Calculated properties

Crystal	Symmetry	Functional	Calculated band gap [eV]
BaPb2S3	P-3m1	GLLB-SC	2.43